At the PBE+D3(BJ) level, a neutral vacant tungsten site (Va(W)) in hexagonal WVS2Se2 (No. 187) (calculated in a cell of 24 atoms) shows a spin polarization around the Fermi energy of -11.68 %, a M_tot per cell of 2.456 μB and a largest local magnetic moment (spin contribution) of 0.595 μB.
According to DFT-PBEsol, neutral antisite chromium on the iron sublattice (Cr(Fe)) in hexagonal CrFeB4 (No. 187) (calculated in a cell of 24 atoms) (remark: doubtful: the k-mesh, or the interpolation on it, may be too coarse) has a spin polarization around the Fermi energy of 0.80 %, a M_tot per cell of 0.422 μB and a largest local magnetic moment (spin contribution) of 0.112 μB.
According to DFT-PBEsol, selenium substituting for bromine (Se(Br)) in vacancy-ordered double perovskite potassium hexabromoosmate (1 in every 24 substituted) has a spin polarization around the Fermi energy of -46.71 %, a M_tot per cell of 4.99 μB and a largest local magnetic moment (spin contribution) of 1.267 μB.
According to DFT-r2SCAN, the (100) surface of TiNbO4 (I-4m2) (5.9 Å film) (remark: doubtful) has a spin polarization around the Fermi energy of 35.30 %.
At the DFT-PBE level, the (110) surface of CoCu2 (Fm-3m) (7.8 Å film) shows a spin polarization around the Fermi energy of -65.73 % and a largest local magnetic moment (spin contribution) of 1.823 μB.
According to DFT-PBEsol, a (110)-oriented tetragonal Fe2Co3Ga surface (No. 123) (4.0 Å thick film) has a spin polarization around the Fermi energy of -62.97 % and a largest local magnetic moment (spin contribution) of 2.742 μB.
At the DFT-PBEsol level, tetragonal Au2CoSn (No. 99) shows a spin polarization around the Fermi energy of -39.44 % and a largest local magnetic moment (spin contribution) of 1.115 μB.
At the DFT-PBEsol level, the (111) surface of CrAu3 (Pm-3m) (7.0 Å film) shows a spin polarization around the Fermi energy of 35.99 % and a largest local magnetic moment (spin contribution) of 3.779 μB.
According to DFT (LDA), a (100)-oriented slab of CoFe (thickness t ≈ 8 Å) (remark: doubtful) has a spin polarization around the Fermi energy of -69.97 %.
At the DFT-PBEsol level, titanium substituting for hafnium (Ti(Hf)) in C15 HfZn2 (1 in every 8 substituted) shows a spin polarization around the Fermi energy of -5.25 %.
At the DFT-PBE level, a (111)-oriented Cu3Au-type MnZn3 surface (6.6 Å thick film) (remark: not the ground state; doubtful) shows a spin polarization around the Fermi energy of -29.86 %.
At the TPSS level, L11 NiCu (remark: doubtful) shows a spin polarization around the Fermi energy of -20.22 % and a largest local magnetic moment (spin contribution) of 0.215 μB.
According to DFT (LDA), a (111)-oriented L12 FeNi3 surface (4.0 Å thick film) has a spin polarization around the Fermi energy of -76.02 % and a largest local magnetic moment (spin contribution) of 3.018 μB.
According to PBE+D3(BJ), monoclinic Ti2Cl3IBr2 (No. 6) (remark: doubtful) has a spin polarization around the Fermi energy of 23.80 %.
According to DFT-PBE, the (100) surface of tetragonal FeCl2 (ferrous chloride) (No. 136) (14.9 Å thick film) (remark: not the ground state) has a spin polarization around the Fermi energy of -100 % and a largest local magnetic moment (spin contribution) of 3.458 μB.
At the DFT-PBEsol level, a (001)-oriented FeB-type manganese monoboride surface (No. 62) (8.1 Å thick film) shows a spin polarization around the Fermi energy of 32.48 % and a largest local magnetic moment (spin contribution) of 2.161 μB.
According to DFT-PBE, the (111) surface of ferrite (iron) (7.3 Å thick film) has a spin polarization around the Fermi energy of -4.74 % and a largest local magnetic moment (spin contribution) of 2.787 μB.
According to DFT-PBE, tetragonal CeAgCuGe2 (No. 119) has a spin polarization around the Fermi energy of 76.55 %, a largest local magnetic moment (spin contribution) of 0.756 μB, a polycrystalline shear modulus in the Voigt-Reuss-Hill approximation of 46.16 GPa, a Young's modulus E in the Hill approximation of 117.8 GPa, a C11 of 146.3 GPa and a C12 of 46.66 GPa.
According to DFT-PBEsol, Heusler Co2MnSi (remark: doubtful: the average over energy may be far from the value at the Fermi level itself, and can even change the other way) has a spin polarization around the Fermi energy of 60.37 %.
According to DFT-PBE, oxygen substituting for chlorine (O(Cl)) (next to 2 Cr) in tetragonal Tl2CrMnCl6 (No. 123) (O doping level: 16.7%) (remark: doubtful) has a spin polarization around the Fermi energy of 84.71 %.
At the DFT-r2SCAN level, copper substituting for nickel (Cu(Ni)) in hexagonal MnNiP (No. 189) (Cu doping level: 16.7%) (remark: doubtful: the average over energy may be far from the value at the Fermi level itself, and can even change the other way) shows a spin polarization around the Fermi energy of -25.06 %.
At the DFT-r2SCAN level, phosphorus substituting for oxygen (P(O)) in α-ferric oxide (No. 167) (P doping level: 16.7%) shows a spin polarization around the Fermi energy of -55.03 %, a M_tot per cell of 9.036 μB and a largest local magnetic moment (spin contribution) of 3.434 μB.
According to DFT-PBE, Co substituting for Ni in NiIrGe (P4/nmm) (25% Co) has a spin polarization around the Fermi energy of -18.35 %, a M_tot per cell of 2.03 μB and a largest local magnetic moment (spin contribution) of 1.208 μB.
At the DFT-PBE level, a (111)-oriented L12 CuNi3 surface (6.0 Å thick film) shows a spin polarization around the Fermi energy of -62.87 % and a largest local magnetic moment (spin contribution) of 0.661 μB.